Relaxed structures from a DFT study of these cases:
- an O vacancy with added 2 H near the interface of amorphous HfO2 on amorphous SiO2
- an O vacancy near the interface of amorphous HfO2 on amorphous SiO2

They can include metastable forms and reference structures, such as a clean host or a free molecule. Learned potentials proposed many of the starting structures, and made any amorphous part.

A periodic cell (H2Hf40O149Si35, charge +2), relaxed in r2SCAN:
226
Lattice="11 0 0 0 11 0 0 0 24.3671" pbc="T T T"
O 6.942 3.696 0.109
Hf 8 7.367 0.105
Si 7.918 2.391 0.195
Hf 3.235 10.775 0.2
O 0.715 8.697 0.465
O 1.138 3.272 0.554
Hf 4.307 7.638 0.859
O 6.972 1.265 0.961
O 9.259 2.829 1.047
Hf 10.587 4.66 1.124
O 6.223 8.044 1.229
O 1.551 0.274 1.264
Hf 10.754 10.33 1.252
O 8.704 5.843 1.439
O 9.013 8.727 1.373
Hf 7.236 10.091 1.466
O 3.943 0.895 1.838
O 3.326 9.264 1.879
O 9.025 0.171 1.955
Hf 2.199 2.124 2.033
O 0.65 5.92 2.269
O 4.197 3.393 2.474
O 3.468 6.727 2.459
Hf 5.655 1.968 2.638
O 0.205 9.143 2.937
O 5.798 10.79 2.901
O 0.2 1.572 2.962
O 7.375 3.036 2.966
Hf 9.247 1.923 3.062
Hf 7.902 4.998 3.145
O 9.828 4.166 3.205
Hf 1.664 7.68 3.173
O 7.563 9.193 3.302
O 1.621 3.561 3.389
Hf 9.347 8.313 3.393
Hf 3.702 10.477 3.47
Hf 4.018 5.091 3.616
O 5.991 5.518 3.605
O 2.571 1.056 3.916
O 8.195 0.64 4.347
Hf 0.411 5.037 4.301
O 8.359 6.684 4.283
O 10.954 7.147 4.402
O 2.742 8.792 4.483
O 5.432 1.684 4.602
O 2.222 6.018 4.584
Hf 6.668 10.165 4.818
Hf 1.126 2.051 4.932
O 9.996 2.393 5.185
O 4.671 10.222 5.203
O 3.917 3.897 5.299
O 9.318 9.126 5.302
O 7.636 4.448 5.443
O 6.173 8.223 5.413
O 4.516 6.316 5.536
O 0.288 0.236 5.616
Hf 6.589 6.266 5.654
O 1.302 3.899 5.824
Hf 9.218 0.404 6.049
O 10.209 5.329 6.008
Hf 4.158 8.394 6.075
Hf 9.903 7.363 6.195
Hf 4.506 2.201 6.259
Hf 9.08 3.687 6.534
Hf 2.821 5.204 6.524
O 2.457 1.608 6.6
O 7.344 10.68 6.675
O 8.134 6.817 7.031
O 0.49 8.191 7.125
O 8.429 1.883 7.178
Hf 0.897 10.222 7.163
O 2.786 9.659 7.397
O 4.911 0.595 7.515
O 5.957 2.901 7.53
O 3.306 7.031 7.482
O 5.152 8.847 7.819
O 9.894 10.407 7.782
O 3.457 3.755 7.937
O 1.278 5.661 7.914
O 5.958 5.802 8.003
Hf 6.813 0.98 8.187
O 0.179 3.088 8.171
Hf 1.972 2.264 8.437
O 8.979 4.284 8.52
O 1.01 0.476 8.742
Hf 1.767 7.59 8.692
Hf 7.898 6.066 8.916
Hf 4.078 10.389 8.944
Hf 5.24 4.028 9.157
Hf 0.012 4.776 9.184
Hf 5.044 7.458 9.214
O 9.892 6.59 9.262
O 3.437 1.354 9.515
O 8.474 1.064 9.619
O 6.14 10.479 9.567
O 7.058 7.667 9.728
O 3.298 8.519 9.667
O 0.513 9.024 9.698
Hf 10.204 10.826 9.726
O 4.042 5.824 9.854
O 6.114 2.241 10.013
O 6.993 4.632 10.129
O 1.246 6.384 10.356
Hf 8.037 2.858 10.504
O 1.433 3.752 10.479
O 9.188 9.304 10.741
O 4.105 3.675 10.933
Hf 10.518 7.681 10.895
Hf 7.138 9.396 10.954
O 10.703 1.251 11.066
O 9.86 4.08 11.154
Hf 2.834 5.226 11.249
O 5.218 8.378 11.212
O 3.934 10.634 11.227
Hf 4.211 1.716 11.419
H 9.502 4.901 11.596
O 8.97 6.532 11.792
Hf 0.391 2.724 11.984
Si 4.216 9.308 12.113
O 7.36 10.891 12.178
O 2.397 2.028 12.34
O 7.956 2.427 12.387
O 0.44 7.333 12.609
O 2.916 8.666 12.841
O 5.502 1.636 12.883
O 7.259 8.161 12.887
Si 7.056 1.216 13.038
O 3.449 5.874 13.014
Si 8.361 6.979 13.211
O 5.197 9.713 13.373
O 1.045 4.175 13.675
Si 1.674 1.391 13.792
O 2.201 10.879 13.872
H 1.892 3.83 14.034
O 7.678 5.757 14.014
Si 0.037 7.513 14.149
Si 6.18 8.649 14.079
O 9.43 7.734 14.169
Si 2.314 9.325 14.218
Si 4.326 6.037 14.37
O 5.386 7.28 14.361
O 7.476 0.946 14.573
O 9.609 4.15 14.579
O 5.027 4.584 14.576
O 0.873 8.772 14.686
O 2.553 2.243 14.907
Si 0.099 4.642 15.008
O 0.339 6.218 15.072
Si 8.242 4.819 15.217
O 7.089 9.37 15.2
O 3.32 9.114 15.455
Si 7.683 10.83 15.709
O 7.132 3.79 15.777
O 3.508 6.287 15.763
Si 5.507 3.829 15.938
O 4.883 2.344 16.099
O 9.233 10.875 16.203
Si 3.342 1.908 16.299
O 0.55 3.934 16.35
O 8.775 5.741 16.425
O 3.123 0.378 16.687
O 0.331 1.328 16.916
Si 3.369 9.815 16.911
O 6.848 0.195 17.034
O 4.917 4.651 17.215
Si 4.242 6.138 17.222
Si 0.95 2.765 17.413
O 5.527 7.101 17.432
Si 9.999 0.55 17.472
O 2.561 2.742 17.453
O 4.816 9.645 17.533
O 2.362 9.079 17.929
Si 8.935 5.716 18.036
Si 6.166 10.236 18.124
O 9.162 1.686 18.295
O 3.175 6.542 18.364
O 10.255 6.533 18.447
O 7.051 8.929 18.502
O 8.942 4.207 18.555
O 10.313 10.418 18.579
O 7.698 6.402 18.741
Si 6.488 7.42 18.701
O 0.318 3.105 18.854
Si 2.59 7.916 19.045
Si 9.725 2.953 19.154
O 5.893 0.11 19.437
O 1.199 7.602 19.724
Si 10.668 7.196 19.863
O 5.782 7.169 20.125
Si 9.816 10.127 20.102
O 3.567 8.456 20.235
O 9.825 8.524 20.265
O 8.335 10.694 20.417
Si 6.913 0.426 20.637
O 7.069 2.02 20.757
O 9.521 2.828 20.751
O 10.464 6.108 21.057
Si 4.605 7.587 21.135
O 10.835 10.888 21.116
Si 8.172 2.8 21.638
O 3.804 6.298 21.696
O 7.644 4.279 22.001
O 6.211 10.913 21.991
O 5.312 8.448 22.337
O 0.984 7.52 22.538
Si 0.358 0.342 22.567
O 0.915 1.881 22.559
Si 10.629 6.568 22.607
O 5.081 4.242 22.705
O 2.486 4.136 22.767
Si 3.76 5.17 22.872
O 1.666 10.305 22.906
Si 6.058 9.715 23.024
O 8.373 2.003 23.05
O 9.365 7.417 23.093
Si 6.573 4.628 23.175
Si 1.884 2.813 23.483
Si 1.538 8.689 23.468
O 6.698 6.16 23.593
O 10.771 5.352 23.677
O 10.365 0.034 23.776
O 3.121 8.654 23.827
O 7.456 9.357 23.771
O 3.014 1.81 24.091
O 3.824 5.964 24.274
O 5.203 10.253 24.316

A periodic cell (H2Hf40O149Si35, charge +4), relaxed in HSE06:
226
Lattice="11 0 0 0 11 0 0 0 24.3671" pbc="T T T"
Si 7.861 2.372 0.15
O 6.968 3.781 0.221
Hf 3.165 10.726 0.208
O 0.601 8.655 0.336
O 1.105 3.217 0.534
Hf 4.281 7.623 0.825
O 6.895 1.261 0.903
Hf 10.609 4.668 0.945
O 9.207 2.804 0.985
O 8.787 5.804 1.035
Hf 10.675 10.257 1.143
O 1.462 0.214 1.245
O 6.196 8.07 1.192
O 8.943 8.681 1.305
Hf 7.168 10.041 1.441
O 8.978 0.144 1.894
O 3.861 0.803 1.867
O 3.251 9.204 1.911
Hf 2.126 2.047 2.025
O 0.588 5.9 2.207
O 4.105 3.28 2.373
O 3.407 6.699 2.422
Hf 7.78 4.867 2.5
Hf 5.584 1.887 2.598
O 0.147 9.058 2.849
O 7.322 2.937 2.928
O 5.748 10.741 2.905
O 0.169 1.562 2.981
Hf 9.213 1.874 2.999
O 9.698 4.177 3.015
Hf 1.646 7.645 3.149
O 5.917 5.373 3.272
Hf 9.304 8.229 3.317
O 7.557 9.19 3.28
O 1.588 3.524 3.394
Hf 3.917 4.991 3.455
Hf 3.65 10.416 3.504
O 8.193 6.485 3.767
O 2.515 0.995 3.938
Hf 0.277 4.984 4.159
O 8.188 0.591 4.34
O 10.898 7.108 4.38
O 2.134 5.929 4.494
O 2.743 8.694 4.51
O 5.384 1.616 4.586
Hf 6.649 10.162 4.792
Hf 1.086 2.02 4.931
O 9.898 2.404 5.107
Hf 6.629 6.234 5.131
O 3.828 3.819 5.16
O 4.635 10.149 5.249
O 4.537 6.256 5.328
O 9.196 8.933 5.273
O 6.164 8.211 5.375
O 7.206 4.375 5.585
O 0.228 0.243 5.66
O 9.984 5.276 5.723
O 1.149 3.839 5.879
Hf 4.219 8.247 6.01
Hf 9.182 0.445 6.069
Hf 4.479 2.209 6.223
Hf 9.93 7.334 6.2
Hf 8.845 3.723 6.312
Hf 2.742 5.146 6.348
O 2.471 1.579 6.641
O 7.296 10.751 6.666
O 8.049 6.714 6.829
O 0.406 8.375 7.074
O 8.47 1.927 7.223
Hf 0.836 10.398 7.31
O 3.252 6.897 7.38
O 4.888 0.586 7.626
O 5.931 2.815 7.598
O 1.03 5.811 7.587
O 3.517 3.79 7.726
O 2.664 9.534 7.678
O 9.831 10.507 7.844
O 5.057 8.614 7.904
Hf 6.871 1.001 8.211
O 9.219 4.432 8.209
O 5.837 5.739 8.206
Hf 1.756 7.69 8.469
Hf 2.24 2.29 8.593
O 0.732 0.886 8.665
Hf 7.854 6.017 8.714
Hf 4.247 10.202 8.875
Hf 10.967 5.038 9.014
Hf 5.191 4.003 9.15
O 9.749 6.786 9.154
Hf 5.065 7.223 9.386
O 6.315 10.386 9.483
O 3.136 0.803 9.559
O 0.88 3.377 9.595
O 7.092 7.575 9.738
O 0.502 9.214 9.65
Hf 10.223 0.048 9.844
O 8.449 1.223 9.77
O 7.148 4.424 9.974
O 3.198 8.033 9.953
O 3.553 3.147 10.121
O 1.061 6.515 10.06
O 5.962 2.183 10.165
O 4.223 5.645 10.343
Hf 10.493 7.799 10.766
O 9.2 9.435 10.822
Hf 7.933 2.81 10.877
Hf 7.194 9.337 10.945
H 2.703 4.155 11.023
Hf 4.244 1.548 11.082
O 9.788 3.967 11.2
O 4.208 10.493 11.205
O 10.797 1.264 11.311
O 5.332 8.264 11.296
O 2.036 4.593 11.62
H 9.54 4.833 11.604
Hf 2.733 6.513 11.579
O 9.104 6.542 11.728
Hf 0.691 2.931 11.839
Si 4.431 9.256 12.202
O 6.928 10.916 12.169
O 2.602 1.962 12.346
O 0.766 7.23 12.375
O 7.194 2.438 12.642
O 3.012 8.66 12.742
O 7.398 8.097 12.957
Si 6.571 1.065 13.243
O 4.843 1.294 13.197
Si 8.527 6.906 13.182
O 3.628 6.213 13.303
O 5.283 9.507 13.561
Si 3.195 1.317 13.725
O 0.487 3.389 13.681
O 2.497 10.876 13.838
O 7.901 5.663 13.979
Si 0.297 7.284 13.96
O 9.724 7.634 13.99
Si 6.388 8.516 14.234
Si 2.451 9.301 14.194
O 1.054 8.597 14.517
O 0.555 5.861 14.65
O 7.09 0.797 14.718
Si 4.451 6.078 14.673
O 5.691 7.162 14.697
O 4.979 4.55 14.832
O 2.988 2.176 15.026
Si 0.148 4.303 14.97
O 9.564 4.082 15.137
O 7.348 9.287 15.259
Si 8.254 4.949 15.419
O 3.391 9.065 15.447
Si 7.776 10.782 15.785
O 9.343 0.107 16.015
O 7.13 3.975 16.026
O 3.629 6.385 16.035
Si 5.537 3.86 16.209
O 0.856 3.884 16.337
O 5.099 2.313 16.422
Si 3.557 1.852 16.541
O 8.58 6.124 16.472
O 3.324 0.3 16.776
Si 3.574 9.732 16.91
O 0.446 1.325 16.973
O 5.096 9.551 17.301
O 7.19 10.995 17.252
Si 10.022 0.666 17.406
Si 1.074 2.748 17.474
O 4.861 4.602 17.479
Si 4.236 6.095 17.517
O 2.678 2.636 17.621
O 5.519 7.014 17.83
Si 8.988 5.92 18.028
O 2.625 9.022 17.969
O 9.203 1.838 18.184
Si 6.268 10.117 18.219
O 9.194 4.371 18.326
O 10.284 6.816 18.338
O 10.152 10.484 18.502
O 3.095 6.454 18.596
O 0.39 3.12 18.887
O 7.021 8.843 18.853
O 7.813 6.363 19.003
Si 6.546 7.31 19.031
Si 9.772 3.081 19.062
Si 2.643 7.921 19.152
O 5.805 0.102 19.399
O 1.18 7.887 19.738
Si 10.671 7.383 19.797
Si 9.724 10.234 20.049
O 3.667 8.403 20.322
O 9.763 8.639 20.268
O 8.262 10.825 20.414
O 5.883 7.006 20.459
Si 6.798 0.478 20.613
O 9.372 2.975 20.629
O 6.922 2.076 20.743
O 10.507 6.182 20.887
O 10.787 10.978 21.032
Si 4.613 7.513 21.287
Si 8.064 2.865 21.563
O 3.754 6.255 21.802
O 6.086 10.909 21.945
O 7.57 4.326 22.033
O 1.017 7.5 22.441
Si 0.326 0.337 22.495
O 0.904 1.863 22.525
Si 10.676 6.542 22.456
O 5.246 8.425 22.491
O 2.479 4.074 22.789
O 5.055 4.183 22.815
O 1.621 10.283 22.841
Si 3.728 5.107 22.945
O 9.388 7.365 22.946
O 8.259 2.057 22.984
Si 5.987 9.759 23.028
Si 6.531 4.654 23.225
Si 1.492 8.677 23.388
Si 1.866 2.753 23.472
O 10.86 5.314 23.497
O 6.6 6.187 23.632
O 10.323 0.03 23.698
O 7.423 9.423 23.715
O 3.051 8.647 23.849
O 2.967 1.745 24.116
O 3.782 5.902 24.345
Hf 8.005 7.44 24.267
O 5.157 10.276 24.34

A periodic cell (H2Hf40O149Si35, charge +2), relaxed in HSE06:
226
Lattice="11 0 0 0 11 0 0 0 24.3671" pbc="T T T"
O 7.002 3.687 0.13
Hf 8.035 7.362 0.133
Si 7.977 2.381 0.222
Hf 3.282 10.748 0.234
O 0.774 8.681 0.486
O 1.188 3.266 0.566
Hf 4.346 7.606 0.893
O 7.02 1.25 0.96
O 9.303 2.818 1.092
Hf 10.617 4.639 1.136
O 1.586 0.247 1.291
O 6.258 8.039 1.26
Hf 10.796 10.305 1.266
O 8.745 5.803 1.424
O 9.028 8.713 1.408
Hf 7.264 10.076 1.489
O 3.963 0.875 1.873
O 3.389 9.253 1.884
O 9.066 0.148 1.969
Hf 2.219 2.1 2.06
O 0.66 5.893 2.301
O 4.204 3.363 2.502
O 3.458 6.699 2.466
Hf 5.667 1.94 2.664
O 5.815 10.785 2.914
O 0.225 1.538 2.991
O 7.393 2.996 2.965
O 0.226 9.111 2.953
Hf 9.276 1.887 3.088
Hf 7.909 4.949 3.108
O 9.833 4.148 3.227
Hf 1.666 7.637 3.204
O 7.59 9.216 3.339
O 1.632 3.537 3.41
Hf 9.362 8.32 3.429
O 5.984 5.511 3.546
Hf 3.701 10.455 3.493
Hf 4.006 5.061 3.629
O 2.572 1.034 3.932
O 8.332 6.679 4.223
Hf 0.417 5.007 4.315
O 8.218 0.615 4.376
O 10.943 7.118 4.432
O 2.761 8.762 4.481
O 5.444 1.665 4.63
O 2.225 5.996 4.602
Hf 6.654 10.195 4.835
Hf 1.135 2.01 4.969
O 10.007 2.348 5.182
O 4.655 10.217 5.224
O 3.946 3.9 5.328
O 9.348 9.085 5.349
O 7.616 4.447 5.371
O 6.152 8.252 5.404
O 4.534 6.319 5.539
Hf 6.593 6.303 5.51
O 0.309 0.208 5.726
O 1.315 3.889 5.828
O 10.195 5.293 6.014
Hf 9.225 0.368 6.094
Hf 4.148 8.386 6.1
Hf 9.886 7.312 6.228
Hf 4.512 2.194 6.297
Hf 9.032 3.649 6.477
Hf 2.81 5.172 6.55
O 2.488 1.629 6.601
O 7.334 10.67 6.697
O 8.052 6.779 6.987
O 8.408 1.859 7.176
O 0.48 8.086 7.181
Hf 0.838 10.132 7.268
O 2.775 9.691 7.396
O 4.928 0.574 7.54
O 3.225 7.023 7.457
O 5.959 2.881 7.594
O 9.844 10.367 7.826
O 3.465 3.71 7.945
O 5.112 8.768 7.881
O 1.298 5.551 8.021
O 0.1 3.023 8.052
O 5.827 5.763 8.139
Hf 6.814 0.969 8.225
Hf 1.923 2.253 8.435
O 8.887 4.307 8.396
O 0.941 0.479 8.782
Hf 1.736 7.454 8.766
Hf 7.782 6.011 8.86
Hf 4.053 10.344 8.925
Hf 5.176 3.991 9.204
Hf 10.858 4.639 9.15
O 9.795 6.538 9.225
Hf 4.966 7.391 9.297
O 3.382 1.284 9.503
O 6.126 10.439 9.59
O 8.479 1.109 9.672
O 3.239 8.483 9.694
O 0.473 8.953 9.67
O 6.995 7.582 9.804
Hf 10.156 10.84 9.797
O 3.852 5.805 9.921
O 6.012 2.184 10.067
O 6.962 4.582 10.15
O 1.45 3.576 10.29
O 1.103 6.303 10.498
Hf 8.013 2.872 10.613
O 9.104 9.266 10.666
O 9.898 3.693 10.834
Hf 10.379 7.641 10.795
O 4.049 3.632 10.995
Hf 7.086 9.352 10.974
O 10.754 0.91 11.348
Hf 2.703 5.099 11.336
O 5.17 8.331 11.292
O 3.908 10.587 11.265
Hf 4.277 1.664 11.355
Hf 0.368 2.68 11.773
O 9.112 6.65 12.008
Si 4.213 9.302 12.177
O 7.323 10.864 12.177
O 2.388 1.876 12.331
O 7.864 2.408 12.468
H 1.461 8.111 12.505
O 0.51 7.861 12.609
O 5.439 1.548 12.922
O 3.398 5.903 13.002
O 7.279 8.198 12.987
O 2.908 8.709 12.998
Si 7 1.163 13.07
O 0.862 4.091 13.159
Si 8.435 7.097 13.374
O 5.183 9.711 13.431
Si 1.933 1.41 13.82
H 0.464 1.721 13.82
O 1.989 10.842 14.025
Si 6.154 8.636 14.145
O 7.763 5.929 14.24
Si 0.09 7.592 14.218
O 9.526 7.922 14.272
O 9.54 4.061 14.382
Si 4.267 6.034 14.362
O 5.332 7.276 14.356
Si 2.396 9.36 14.438
Si 0.11 4.503 14.548
O 7.439 0.881 14.591
O 4.992 4.603 14.599
O 0.347 6.094 14.655
O 2.748 2.2 14.922
O 1.076 8.598 14.961
Si 8.337 4.769 15.227
O 7.032 9.341 15.3
O 3.474 9.321 15.611
O 3.415 6.333 15.72
O 7.13 3.855 15.794
Si 7.623 10.816 15.769
O 0.614 3.833 15.906
Si 5.516 3.932 15.989
O 4.89 2.468 16.297
O 9.161 10.892 16.291
Si 3.352 2.01 16.423
O 9.11 5.446 16.462
O 3.058 0.51 16.887
O 0.251 1.41 16.89
O 6.744 0.246 17.038
Si 3.349 9.956 17.109
Si 0.842 2.908 17.21
O 4.962 4.85 17.212
Si 4.129 6.247 17.189
O 2.447 2.905 17.416
O 5.253 7.386 17.423
Si 9.949 0.64 17.506
O 4.701 9.867 17.896
Si 8.869 5.719 18.031
O 2.304 9.095 17.971
O 7.517 6.511 18.196
Si 6.151 10.382 18.244
O 9.107 1.802 18.286
O 3.021 6.519 18.327
O 10.103 6.593 18.547
O 6.996 9.034 18.542
O 0.129 3.434 18.556
Si 6.382 7.533 18.581
O 10.313 10.544 18.631
O 8.683 4.333 18.819
Si 9.643 3.09 19.129
Si 2.532 7.899 19.059
O 6.013 0.31 19.524
O 1.141 7.625 19.745
Si 10.611 7.243 19.924
O 5.836 7.144 20.05
O 3.57 8.371 20.219
Si 9.865 10.2 20.154
O 9.813 8.599 20.305
O 8.416 10.799 20.515
Si 7.009 0.541 20.747
O 9.639 2.864 20.737
O 7.168 2.128 20.872
O 10.444 6.151 21.109
Si 4.673 7.559 21.093
O 10.942 10.894 21.143
Si 8.331 2.873 21.695
O 3.92 6.269 21.703
O 7.808 4.345 22.083
O 6.288 10.974 22.062
O 5.379 8.491 22.24
Si 0.447 0.334 22.6
O 1.003 1.869 22.585
O 1.036 7.508 22.563
O 5.19 4.223 22.695
Si 10.673 6.575 22.656
O 2.591 4.108 22.79
Si 3.865 5.143 22.88
O 1.742 10.284 22.942
Si 6.103 9.717 23.019
O 8.518 2.05 23.092
Si 6.662 4.632 23.201
O 9.431 7.434 23.162
Si 1.962 2.804 23.514
Si 1.6 8.666 23.493
O 6.73 6.163 23.624
O 10.825 5.343 23.697
O 10.44 0.018 23.79
O 3.18 8.612 23.849
O 7.481 9.332 23.785
O 3.066 1.793 24.144
O 3.915 5.933 24.281
O 5.234 10.228 24.308

A periodic cell (H2Hf40O149Si35, charge +1, net moment 1 μB), relaxed in HSE06:
226
Lattice="11 0 0 0 11 0 0 0 24.3671" pbc="T T T"
O 7.034 3.686 0.075
Hf 8.03 7.359 0.142
Si 7.99 2.373 0.188
Hf 3.295 10.762 0.252
O 0.781 8.7 0.511
O 1.185 3.271 0.577
O 7.033 1.256 0.941
Hf 4.328 7.601 0.912
O 9.303 2.811 1.081
Hf 10.594 4.64 1.144
O 6.24 8.021 1.228
O 1.592 0.255 1.296
Hf 10.798 10.326 1.3
O 9.029 8.72 1.405
O 8.72 5.83 1.484
Hf 7.264 10.096 1.488
O 3.958 0.894 1.899
O 3.426 9.28 1.891
O 9.048 0.145 1.98
Hf 2.197 2.1 2.094
O 0.652 5.881 2.299
O 4.184 3.383 2.536
O 3.443 6.703 2.487
Hf 5.647 1.96 2.721
O 5.825 10.803 2.936
O 0.197 1.509 2.98
O 7.379 3.013 2.982
O 0.208 9.114 2.97
Hf 9.257 1.892 3.094
O 9.822 4.136 3.229
Hf 7.902 4.965 3.194
Hf 1.643 7.632 3.233
O 7.551 9.167 3.313
O 1.59 3.515 3.435
Hf 9.341 8.304 3.422
Hf 3.706 10.467 3.516
O 5.977 5.503 3.627
Hf 3.994 5.074 3.68
O 2.54 1.022 3.96
Hf 0.396 5.001 4.327
O 8.336 6.681 4.312
O 8.186 0.608 4.365
O 10.916 7.113 4.417
O 2.749 8.77 4.486
O 2.197 6.002 4.613
O 5.343 1.696 4.656
Hf 6.664 10.128 4.848
Hf 1.118 2.003 5.021
O 9.988 2.339 5.196
O 4.675 10.184 5.227
O 9.294 9.1 5.329
O 3.89 3.901 5.356
O 7.644 4.438 5.43
O 6.147 8.201 5.447
O 4.495 6.305 5.579
Hf 6.558 6.251 5.636
O 0.273 0.188 5.719
O 1.274 3.902 5.836
O 10.18 5.305 6.029
Hf 9.194 0.371 6.079
Hf 4.129 8.374 6.13
Hf 9.832 7.304 6.218
Hf 4.424 2.202 6.365
Hf 9.073 3.639 6.564
Hf 2.76 5.165 6.597
O 2.408 1.651 6.671
O 7.306 10.67 6.698
O 8.044 6.784 7.05
O 0.45 8.064 7.141
O 8.369 1.855 7.168
Hf 0.819 10.089 7.244
O 2.757 9.692 7.378
O 4.901 0.557 7.544
O 3.19 7.022 7.483
O 5.899 2.885 7.627
O 9.793 10.364 7.813
O 5.09 8.77 7.901
O 0.029 3.079 8.024
O 3.413 3.711 7.977
O 1.252 5.562 8.037
O 5.825 5.773 8.124
Hf 6.775 0.981 8.226
O 8.82 4.28 8.485
Hf 1.81 2.266 8.586
O 0.913 0.427 8.754
Hf 1.689 7.463 8.788
Hf 7.79 6.044 8.938
Hf 4.028 10.336 8.944
Hf 5.115 4.022 9.246
Hf 10.832 4.684 9.208
O 9.787 6.527 9.268
Hf 4.928 7.383 9.325
O 3.36 1.276 9.511
O 0.44 8.988 9.586
O 6.117 10.47 9.62
O 8.472 1.158 9.662
O 3.209 8.49 9.687
Hf 10.134 10.877 9.718
O 6.961 7.622 9.808
O 3.845 5.788 9.959
O 5.978 2.209 10.083
O 6.893 4.63 10.201
O 1.438 3.68 10.277
O 1.094 6.351 10.52
Hf 7.969 2.925 10.598
O 9.079 9.322 10.615
O 9.889 3.625 10.86
Hf 10.416 7.728 10.886
O 3.982 3.624 11.047
Hf 7.074 9.363 10.996
O 5.147 8.326 11.289
O 3.914 10.579 11.262
Hf 4.258 1.657 11.357
Hf 2.637 5.121 11.417
O 10.438 0.697 11.701
Hf 0.351 2.565 11.709
O 9.026 6.648 11.923
Si 4.199 9.296 12.195
O 7.447 10.874 12.216
O 2.332 1.747 12.301
H 9.81 0.388 12.366
O 7.838 2.431 12.458
O 0.306 8.06 12.592
O 5.442 1.504 12.909
O 0.983 4.114 12.974
O 3.448 5.909 13.043
O 7.277 8.181 12.99
O 2.931 8.722 13.011
Si 7.008 1.168 13.07
Si 8.411 7.035 13.339
O 5.243 9.725 13.393
Si 1.879 1.332 13.805
H 0.459 1.836 13.828
O 1.702 10.774 13.992
O 7.737 5.816 14.146
Si 0.041 7.604 14.105
Si 6.18 8.656 14.151
O 9.614 4.045 14.283
Si 0.192 4.507 14.375
Si 4.313 6.045 14.394
O 5.362 7.305 14.425
O 9.449 7.775 14.351
Si 2.261 9.316 14.372
O 0.4 6.083 14.454
O 7.453 0.919 14.604
O 5.052 4.612 14.612
O 2.812 2.025 14.878
O 1.022 8.508 14.999
Si 8.393 4.72 15.149
O 7.059 9.381 15.297
O 3.371 9.427 15.523
O 0.699 3.833 15.744
O 7.2 3.798 15.759
O 3.47 6.3 15.768
Si 7.686 10.837 15.761
Si 5.585 3.9 15.973
O 9.251 10.899 16.215
O 4.932 2.438 16.255
Si 3.393 1.977 16.4
O 9.148 5.424 16.39
O 0.306 1.441 16.805
O 3.084 0.534 17.019
Si 3.374 9.958 17.047
O 6.914 0.256 17.102
Si 0.884 2.953 17.088
O 5.048 4.796 17.224
Si 4.187 6.181 17.226
O 2.488 2.96 17.308
Si 10.021 0.655 17.439
O 5.291 7.325 17.498
O 4.827 9.834 17.632
Si 8.94 5.716 17.962
O 2.413 9.055 17.964
O 9.166 1.812 18.211
O 7.613 6.541 18.174
Si 6.195 10.352 18.209
O 0.157 3.475 18.437
O 3.067 6.445 18.359
O 10.193 6.556 18.508
Si 6.442 7.495 18.62
O 7.01 9.009 18.59
O 10.396 10.586 18.591
O 8.718 4.337 18.756
Si 2.607 7.857 19.047
Si 9.689 3.101 19.053
O 5.962 0.246 19.509
O 1.211 7.616 19.747
Si 10.671 7.237 19.886
O 5.928 7.081 20.099
Si 9.902 10.212 20.097
O 3.67 8.345 20.181
O 9.872 8.607 20.219
O 8.426 10.78 20.405
Si 7.016 0.505 20.687
O 9.664 2.862 20.665
O 7.198 2.09 20.805
O 10.465 6.178 21.097
Si 4.734 7.531 21.099
O 10.923 10.901 21.151
Si 8.352 2.852 21.632
O 3.936 6.268 21.71
O 7.805 4.32 22.004
O 6.347 10.953 22.033
O 5.401 8.487 22.247
Si 0.439 0.335 22.61
O 0.999 1.872 22.596
O 1.032 7.517 22.587
O 5.2 4.219 22.675
Si 10.661 6.593 22.655
O 2.598 4.108 22.802
Si 3.879 5.137 22.884
O 1.738 10.287 22.945
O 8.542 2.054 23.048
Si 6.121 9.723 23.015
Si 6.688 4.622 23.148
O 9.42 7.456 23.152
Si 1.962 2.804 23.529
Si 1.598 8.679 23.515
O 6.779 6.152 23.566
O 10.786 5.356 23.7
O 10.441 0.021 23.808
O 7.487 9.339 23.8
O 3.18 8.618 23.863
O 3.072 1.794 24.143
O 3.938 5.925 24.285
O 5.243 10.268 24.281
